Computed values

Crystal & Symmetry & System & Theory & Remark & Result & experimental value \\
\hline
La$_{2}$CrGa$_{6}$ & Fm$\bar{3}$m & - & PBEsol & not the ground state & density of states N(E) averaged over approximately E$_{F}$ ± 0.4 eV 0.498 states/eV per atom; spin polarization near the Fermi level 21.90 %; largest local spin magnetic moment μ$_{spin}$ 1.909 μ_B & - \\
NaBa$_{3}$RuO$_{6}$ & R$\bar{3}$c & cobalt substituting for ruthenium (CoRu), site fraction 1/4 & AK13 & not the ground state; doubtful: the moment doesn't fit the electron count, so bands are partly filled on this k-mesh & total spin moment m$_{s}$ of the cell 10.85 μ_B; largest local spin magnetic moment μ$_{spin}$ 2.073 μ_B & - \\
ZrFe4Al8 & C2/m & neutral Fe-on-Al antisite (14-fold site), 26-atom cell & r2SCAN & - & density of states N(E) averaged over approximately E$_{F}$ ± 0.4 eV 0.464 states/eV per atom; spin polarization near the Fermi level -28.52 %; total spin moment m$_{s}$ of the cell 16.09 μ_B; largest local spin magnetic moment μ$_{spin}$ 2.902 μ_B & - \\
MgZr2 & - & (10-11) film, about 14 Å thick, with Ca for the outermost Mg & HSE06 & - & density of states N(E) averaged over approximately E$_{F}$ ± 0.2 eV 0.742 states/eV per atom & - \\
Fe3CoPd2Ni6 & Pm & - & HSEsol & - & density of states N(E) averaged over approximately E$_{F}$ ± 0.4 eV 0.232 states/eV per atom; spin polarization near the Fermi level -15.59 %; largest local spin magnetic moment μ$_{spin}$ 3.553 μ_B & - \\
Sn8Si7C & P1 & neutral Si vacancy (site 3 of 7), 32-atom cell, from the pure elements & PET-OMat-S (machine-learned potential) & - & formation enthalpy -0.02 eV & - \\
CoPd$_{2}$(001) surface & I4/mmm & 5.5 Å thick film & MACE-MPA-0 (machine-learned potential) & - & surface energy σ 1.33 J m-2 & - \\
In$_{2}$Te & P$\bar{3}$m1 & - & HSE06 & doubtful: it includes the strain energy of another functional's geometry & E$_{f}$ -0.24 eV per atom & In2Te (orthorhombic, Pnnm): formation enthalpy = -79.9 kJ/mol, or -0.276 eV/atom (298 K) \\
Fe$_{5}$Sn(10$\bar{1}$0) surface & P$\bar{3}$m1 & 3.5 Å thick film & HISS & - & work function φ 3.67 eV & - \\
K$_{4}$MnCl$_{6}$ (potassium hexachloromanganate(II)) & Im$\bar{3}$m & neutral vacant manganese site (VMn), 44-atom cell, chemical potentials of the pure elements & r²SCAN+rVV10 & - & formation enthalpy 4.81 eV & - \\
Sr$_{2}$OTe(110) surface & Cmcm & 16.2 Å thick film & r2SCAN & - & calculated direct band gap 2.176 eV & - \\
La2Pt4Al3Sn & P-4m2 & neutral La-on-Al antisite (4-fold site), 30-atom cell, from the pure elements & BEEF-vdW & - & formation enthalpy 0.55 eV & - \\